Simulation summary

When F₃LiNa₂O₃W in R3, rhombohedral is calculated with PET-OMAD-S (machine-learned potential) (remark: doubtful: the cell and its end members may not have kept one structure), the mixing enthalpy with respect to R3 Na₃WO₃F₃ and R3 Li₃WO₃F₃ is 8.345 meV per atom.